Calculated properties

Calculations on K2NaAlAs2 (space group Ibam) with r²SCAN+rVV10 yield a field gradient Vzz at As of -8.16 10²¹ V/m², an asymmetry η of the gradient at As of 0.04, a quadrupole resonance frequency of ⁷⁵As of 30.7 MHz and a quadrupole coupling of ⁷⁵As of 61.39 MHz.
With r²SCAN+rVV10, we obtain for spinel ZnGa2O4 (space group Fd-3m) a density of 6.23 g/cm³, an energy above competing phases of -60 meV/atom and a cohesive energy of 4.80 eV/atom. Measurements on it find a density of 6.1544 g/cm³.